Calculated properties

With DFT (r2SCAN), we obtain for Zn7P10 (zinc phosphide) [Fdd2] (remark: signs depend on the cell's orientation) an EO coefficient r13 of -0.55 pm/V, an EO coefficient r51 of 0.38 pm/V, an EO coefficient r23 of 0.21 pm/V, an EO coefficient r33 of -0.19 pm/V and an EO coefficient r42 of -0.06 pm/V.

Calculations on Ga2S3 (gallium sulfide) [Cmc21] (at 300 K) with r2SCAN+rVV10 yield an intragrain lattice thermal conductivity along a for a grain size of 100 nm of 2.7 W m-1 K-1, a κ_L ∥ b (within one 100 nm grain) of 0.52 W m-1 K-1 and an intragrain lattice thermal conductivity along c for a grain size of 100 nm of 2.8 W m-1 K-1.

Calculations on MgZrNi2Sb2 (magnesium zirconium nickel antimonide) [I-42d] with DFT (r2SCAN) yield a maximum phonon wavenumber of 267 cm^-1, a zone-center wavenumber ν_LO of the highest longitudinal mode of 267 cm^-1, a ⟨ω_ph⟩ of 180 cm^-1, a Debye temperature θ_D from the average phonon frequency of 345 K, a widest gap in the phonon density of states of 0 cm^-1 and an energy of zero-point lattice vibrations of 33.5 meV atom⁻¹.

Calculations on valence-band holes in Bi2B8O15 [P-1] with r2SCAN+SOC yield a largest ratio of power factor to scattering time at 300 K of 3.2 ×10¹⁰ W/(m K² s), a largest ratio of power factor to scattering time at 600 K of 5.9 ×10¹⁰ W/(m K² s) and a largest ratio of power factor to scattering time at 900 K of 9.0 ×10¹⁰ W/(m K² s).

With DFT (r2SCAN), we obtain for TlCr3S5 [C2/m] a distance to the convex hull of 0.0 meV atom⁻¹, an energy of cohesion of 4.02 eV/atom, a ρ of 5.00 g/cm³ and a DFT+SOC formation energy of -0.970 eV/atom.

Calculations on valence-band holes in Bi2Ag2O2SeS [P4mm] with r2SCAN+SOC (remark: The undoped crystal's own electrons and holes change the coefficient by 10 μV/K or more up to 10¹⁸ per cm³ at 600 K and up to 10¹⁹ at 900 K, and the second set's often at heavier doping and lower temperature too. Those values, of which some even have their sign reversed, hang on the gap, and on giving electrons and holes the same relaxation time. r2SCAN usually makes a gap too narrow. HSE06 gives these bands a gap of 0.92 eV) yield a Seebeck coefficient at 600 K and a carrier concentration of 1e+18 cm⁻³ of 527 μV K⁻¹, a Seebeck coefficient at 600 K and a carrier concentration of 1e+19 cm⁻³ of 478 μV K⁻¹, a Seebeck coefficient at 600 K and a carrier concentration of 1e+20 cm⁻³ of 290 μV K⁻¹ and a Seebeck coefficient at 600 K and a carrier concentration of 1e+21 cm⁻³ of 136 μV K⁻¹.

Calculations on CdAg2GeTe3Se [Cm] (at 300 K) with r2SCAN+rVV10 yield a phonon frequency below which 50% of the heat is carried for a grain size of 100 nm of 33 cm^-1 and a phonon frequency below which 90% of the heat is carried for a grain size of 100 nm of 85 cm^-1.

With r2SCAN+rVV10, we obtain for Ca3SnTe4 [P4/mmm] a computed energy band gap of 0.80 eV.

Calculations on Sr3CoO5 [I4/mcm] with r2SCAN+U yield a magnetic moment per atom of 0.00 μ_B/atom.

Calculations on purple gold (Al2Au) with DFT (r2SCAN) yield a dω/dP of the highest-frequency phonon of 4.8 cm-1/GPa, a −d ln ω_max/d ln V of 2.20, a smallest Gruneisen parameter of phonon modes at 50 cm-1 and above of 2.1 and a bulk modulus (K) of 118 GPa.

With DFT (r2SCAN), we obtain for Ge5Si11 [P1] (remark: without LO-TO splitting) a highest Γ-point phonon frequency of 499 cm^-1.

With r2SCAN+U, we obtain for Ba2CoRuO6 [C2/m] a shortest Co–O distance of 1.87 Å, a shortest Ru–O distance of 1.92 Å and a shortest Ba–O distance of 2.83 Å.